4H-silver (P63/mmc) by DFT (PBE) => density of states within about 0.4 eV of the Fermi energy 0.278 states/eV per atom
SnIn3PdCuAu2 (Pmm2), superlattice period 3 + 3 by DFT (PBE) => V/N 20.5 Å3/atom
AlTlSeTe (R3m) by DFT (LDA) => V/N 29.2 Å3/atom
ordered Y3Al0.5Ga0.5C (Fm-3m), superlattice period 1 + 1 by DFT (LDA) => calculated VBM–CBM gap 0.00 eV